Formula  Case  Functional  Remark  Activation energy for permeation, from the gas phase to the top of the easiest path through the glass (median of 5 cells) [eV]  Median Ea for diffusion (highest transition state on the easiest route through the glass vs. the most stable site, n = 5 cells) [eV]
Si27C18O45H54 model of porous organosilicate glass (SiCOH) with two methyls for every three silicon atoms  one CO molecule  rev-vdW-DF2 on r2SCAN+rVV10 geometries  not checked against measurements; the glass is a bond-switching model; in some cells what the saddle joins is unconfirmed, or a lower path may be missing, or the top is approximate, as no saddle converged, or the gas only turns or shifts at the saddle  -0.12  0.10